First-principles data

Calculations on the reaction [C4H9S]* + GaMe3 → Me* + [C4H9S]GaMe2 (GaMe3 = trimethylgallium) at a full inhibitor layer of butanethiol (bound by BuSH + OH* → C4H9S* + H2O; 3.3 per nm²) on OH-terminated amorphous HfO2 (6.7 OH nm⁻²) (1.19 nm² surface unit cell) with HSE06-D3(BJ)//r2SCAN+rVV10 (remark: not checked against measurements; from a constrained structure, not a true saddle; one patch of a glass that a learned potential made; the products lie above the transition state) yield a transition-state energy (relative to the separated reactants) of 0.24 eV.

Calculations on the reaction Ru(tmm)(CO)3 → Ru(tmm)(CO)2* + CO* (Ru(tmm)(CO)3 = tricarbonyl(trimethylenemethane)ruthenium) at a full inhibitor layer of CF3C2H4SH (bound by CF3C2H4SH → C3H4SF3* + ½ H2; 5.6 per nm²) on TiN(100) (clean surface) (1.78 nm² surface unit cell) with r2SCAN+rVV10 (remark: not checked against measurements; from a constrained structure, not a true saddle) yield a transition-state energy (relative to the separated reactants) of 8.09 eV, an activation barrier (from the adsorbed state) of 8.38 eV and a shift of the transition-state energy by the inhibitor (inhibited less uninhibited surface, each at its best site) of 8.86 eV.